Eu2NiPdGa4 in Amm2; r²SCAN; zz component of the Ni electric-field-gradient tensor in its principal axis system: -2.78 ×10²¹ V/m²; asymmetry parameter of the electric field gradient at Ni: 0.20; magnitude of CQ(Ni): 10.9 MHz; highest Ni NQR frequency: 5.49 MHz; zz component of the Pd electric-field-gradient tensor in its principal axis system: 6.49 ×10²¹ V/m²; asymmetry parameter of the electric field gradient at Pd: 0.03
CsGd2CuS4 in Cmcm; r2SCAN+rVV10; zz component of the Cs electric-field-gradient tensor in its principal axis system: -5.38 ×10²¹ V/m²; asymmetry parameter of the electric field gradient at Cs: 0.72; magnitude of CQ(Cs): 0.447 MHz; highest Cs NQR frequency: 0.090 MHz; zz component of the Gd electric-field-gradient tensor in its principal axis system: 2.58 ×10²¹ V/m²; asymmetry parameter of the electric field gradient at Gd: 0.02
KCdScBr6 in P-31c; r2SCAN+rVV10; zz component of the Sc electric-field-gradient tensor in its principal axis system: -0.26 ×10²¹ V/m²; asymmetry parameter of the electric field gradient at Sc: 0.00; magnitude of CQ(Sc): 1.38 MHz; highest Sc NQR frequency: 0.296 MHz; zz component of the Br electric-field-gradient tensor in its principal axis system: -13.8 ×10²¹ V/m²; asymmetry parameter of the electric field gradient at Br: 0.41
C26H32N2 in P-1; r2SCAN+rVV10; zz component of the N electric-field-gradient tensor in its principal axis system: -13.9 ×10²¹ V/m²; asymmetry parameter of the electric field gradient at N: 0.02; magnitude of CQ(N): 6.88 MHz; highest N NQR frequency: 5.20 MHz
YSc2MgRh4 in R-3m; r²SCAN; zz component of the Mg electric-field-gradient tensor in its principal axis system: -0.23 ×10²¹ V/m²; asymmetry parameter of the electric field gradient at Mg: 0.00; magnitude of CQ(Mg): 1.12 MHz; highest Mg NQR frequency: 0.336 MHz
K2AgCdBr6 in P21/c; r2SCAN+rVV10; zz component of the K electric-field-gradient tensor in its principal axis system: -0.71 ×10²¹ V/m²; asymmetry parameter of the electric field gradient at K: 0.35; magnitude of CQ(K): 1.04 MHz; highest K NQR frequency: 0.529 MHz; zz component of the Ag electric-field-gradient tensor in its principal axis system: -6.19 ×10²¹ V/m²; asymmetry parameter of the electric field gradient at Ag: 0.08
YScAu4Al2 in R-3m; r²SCAN; zz component of the Al electric-field-gradient tensor in its principal axis system: 1.63 ×10²¹ V/m²; asymmetry parameter of the electric field gradient at Al: 0.00; magnitude of CQ(Al): 5.79 MHz; highest Al NQR frequency: 1.74 MHz
LiIrGe in P4/nmm; r²SCAN; zz component of the Li electric-field-gradient tensor in its principal axis system: -0.11 ×10²¹ V/m²; asymmetry parameter of the electric field gradient at Li: 0.00; magnitude of CQ(Li): 0.107 MHz; highest Li NQR frequency: 0.053 MHz; zz component of the Ge electric-field-gradient tensor in its principal axis system: -3.83 ×10²¹ V/m²; asymmetry parameter of the electric field gradient at Ge: 0.00
La3Mg3PdIn2 in P-62m; r²SCAN; zz component of the La electric-field-gradient tensor in its principal axis system: 9.06 ×10²¹ V/m²; asymmetry parameter of the electric field gradient at La: 0.14; magnitude of CQ(La): 45.2 MHz; highest La NQR frequency: 9.66 MHz; zz component of the Mg electric-field-gradient tensor in its principal axis system: 0.28 ×10²¹ V/m²; asymmetry parameter of the electric field gradient at Mg: 0.24
Ho3(SeO3)4F in P6_3mc; r²SCAN; zz component of the F electric-field-gradient tensor in its principal axis system: -3.46 ×10²¹ V/m²; asymmetry parameter of the electric field gradient at F: 0.00
BiAlCrO6 in P42nm; r²SCAN; zz component of the Bi electric-field-gradient tensor in its principal axis system: 15.4 ×10²¹ V/m²; asymmetry parameter of the electric field gradient at Bi: 0.12; magnitude of CQ(Bi): 157 MHz; highest Bi NQR frequency: 26.1 MHz; zz component of the Al electric-field-gradient tensor in its principal axis system: 0.74 ×10²¹ V/m²; asymmetry parameter of the electric field gradient at Al: 0.65
RuSb in Pnma; r²SCAN; zz component of the Ru electric-field-gradient tensor in its principal axis system: 5.18 ×10²¹ V/m²; asymmetry parameter of the electric field gradient at Ru: 0.27; magnitude of CQ(Ru): 57.7 MHz; highest Ru NQR frequency: 17.1 MHz; zz component of the Sb electric-field-gradient tensor in its principal axis system: -11.9 ×10²¹ V/m²; asymmetry parameter of the electric field gradient at Sb: 0.81